Within DFT-r2SCAN, Ti4SiN2 in P63/mmc is found to have a magnetic moment of 0.00 μB/atom.
Within DFT-r2SCAN, Sr2OsH6 in Fm-3m is found to have a magnetic moment of 0.00 μB/atom.
K2Cu2ThTe4 in C2/m was studied in DFT-r2SCAN, where its magnetic moment equals 0.00 μB/atom.
Within DFT-r2SCAN, Be35ReO36 in P3m1 is found to have a magnetic moment of 0.07 μB/atom.
Within optB86b-vdW, Ga8P8Se31S in P1 is found to have a magnetic moment of 0.00 μB/atom.
Within r2SCAN+rVV10, SrPdGe3 in I4mm is found to have a magnetic moment of 0.00 μB/atom.
Pr2NiGa12 in P4/nbm was studied in DFT-r2SCAN (remark: 4f moments left out), where its magnetic moment equals 0.00 μB/atom.
Within r2SCAN+rVV10, HfCuSiAs in P4/nmm is found to have a magnetic moment of 0.00 μB/atom.
BaCaO2 in Pnma was studied in DFT-r2SCAN, where its magnetic moment equals 0.00 μB/atom.
Within DFT-r2SCAN, CaPt6B4 in P-3m1 is found to have a magnetic moment of 0.00 μB/atom.
Within DFT-r2SCAN, Au2PbSb in P-6m2 is found to have a magnetic moment of 0.00 μB/atom.
Within DFT-r2SCAN, TaFePd6 in P4/mmm is found to have a magnetic moment of 0.00 μB/atom.
Within DFT-r2SCAN, CuInSiS4 in I-4 is found to have a magnetic moment of 0.00 μB/atom.
SrLaTa2O3N3 in P1 was studied in DFT-r2SCAN, where its magnetic moment equals 0.00 μB/atom.
ZrNbTe4 in C2/m was studied in vdW-DF3-opt2, where its magnetic moment equals 0.00 μB/atom.
Within DFT-r2SCAN, Mn2CoRu in F-43m is found to have a magnetic moment of 0.66 μB/atom.